Simulation summary

Within r²SCAN, a free-standing 2D crystal of CdGeBrCl<sub>5</sub> (remark: doubtful: it includes the strain energy of another functional's geometry) is found to have an E<sub>mix</sub> (reference: CdGeBr<sub>6</sub> and CdGeCl<sub>6</sub> sheets of the same type) of 1.404 meV atom⁻¹.